Crystal	Symmetry	Theory	Result	measured
KTaTe$_2$	P6$_3$/mmc	G0W0 from r²SCAN	electron energy at the onset of rapid impact ionization from G0W0 2.5 eV; calculated G₀W₀ QP energy gap taken as input to the ionization rates 1.01 eV; onset energy of fast impact ionization for holes (G0W0) 3.6 eV; G_0W_0 lifetime τ$_e$ at E − E$_{CBM}$ = 15 eV 0.44 fs	-
Ba$_2$PtTiO$_6$	Fm$\bar{3}$m	G0W0 from r²SCAN	electron energy at the onset of rapid impact ionization from G0W0 4.9 eV; calculated G₀W₀ QP energy gap taken as input to the ionization rates 2.56 eV; onset energy of fast impact ionization for holes (G0W0) 4.6 eV; G_0W_0 lifetime τ$_e$ at E − E$_{CBM}$ = 15 eV 1.28 fs	-
MoS2	P63/mmc	G0W0 from r²SCAN	electron energy at the onset of rapid impact ionization from G0W0 3.8 eV; calculated G₀W₀ QP energy gap taken as input to the ionization rates 1.22 eV; onset energy of fast impact ionization for holes (G0W0) 4.7 eV; G_0W_0 lifetime τ$_e$ at E − E$_{CBM}$ = 15 eV 0.48 fs	-
LiGaO$_2$	I$\bar{4}$2d	G0W0 from r²SCAN	electron energy at the onset of rapid impact ionization from G0W0 12.9 eV; calculated G₀W₀ QP energy gap taken as input to the ionization rates 6.15 eV; G_0W_0 lifetime τ$_e$ at E − E$_{CBM}$ = 15 eV 4.73 fs	LiGaO2 (orthorhombic, Pna21): band gap 5.6 eV
Bi$_2$HfO$_4$S	P2$_1$/c	G0W0 from r²SCAN	electron energy at the onset of rapid impact ionization from G0W0 8.7 eV; calculated G₀W₀ QP energy gap taken as input to the ionization rates 2.13 eV; onset energy of fast impact ionization for holes (G0W0) 5.7 eV; G_0W_0 lifetime τ$_e$ at E − E$_{CBM}$ = 15 eV 0.87 fs	-
KNbTe2	P31m	G0W0 from r²SCAN	electron energy at the onset of rapid impact ionization from G0W0 2.4 eV; onset energy of fast impact ionization for holes (G0W0) 2.4 eV; G_0W_0 lifetime τ$_e$ at E − E$_{CBM}$ = 15 eV 0.48 fs; calculated G₀W₀ QP energy gap taken as input to the ionization rates 0.84 eV	-
AgZnInF$_6$	R3	G0W0 from r²SCAN	electron energy at the onset of rapid impact ionization from G0W0 14.3 eV; calculated G₀W₀ QP energy gap taken as input to the ionization rates 5.69 eV; G_0W_0 lifetime τ$_e$ at E − E$_{CBM}$ = 15 eV 7.39 fs	-
Ba$_3$Sn$_2$O$_5$S$_2$	P4/mmm	G0W0 from r²SCAN	electron energy at the onset of rapid impact ionization from G0W0 11.1 eV; calculated G₀W₀ QP energy gap taken as input to the ionization rates 2.01 eV; onset energy of fast impact ionization for holes (G0W0) 5.6 eV; G_0W_0 lifetime τ$_e$ at E − E$_{CBM}$ = 15 eV 1.68 fs	-
K2TiTeO6	Fm-3m	G0W0 from r²SCAN	electron energy at the onset of rapid impact ionization from G0W0 6.3 eV; calculated G₀W₀ QP energy gap taken as input to the ionization rates 3.45 eV; onset energy of fast impact ionization for holes (G0W0) 5.8 eV; G_0W_0 lifetime τ$_e$ at E − E$_{CBM}$ = 15 eV 1.58 fs	-
Sr$_4$HfN$_4$	P$\bar{1}$	G0W0 from r²SCAN	electron energy at the onset of rapid impact ionization from G0W0 5.5 eV; onset energy of fast impact ionization for holes (G0W0) 11.7 eV; G_0W_0 lifetime τ$_e$ at E − E$_{CBM}$ = 15 eV 0.55 fs; calculated G₀W₀ QP energy gap taken as input to the ionization rates 1.86 eV	-
Ba$_6$Sn$_2$NBr	R$\bar{3}$	G0W0 from r²SCAN	electron energy at the onset of rapid impact ionization from G0W0 2.1 eV; calculated G₀W₀ QP energy gap taken as input to the ionization rates 0.89 eV; onset energy of fast impact ionization for holes (G0W0) 5.7 eV; G_0W_0 lifetime τ$_e$ at E − E$_{CBM}$ = 15 eV 0.33 fs	-
Sr$_2$Ac$_3$N$_3$H$_4$	I4/mmm	G0W0 from r²SCAN	electron energy at the onset of rapid impact ionization from G0W0 4.4 eV; calculated G₀W₀ QP energy gap taken as input to the ionization rates 0.96 eV; onset energy of fast impact ionization for holes (G0W0) 10.8 eV; G_0W_0 lifetime τ$_e$ at E − E$_{CBM}$ = 15 eV 0.54 fs	-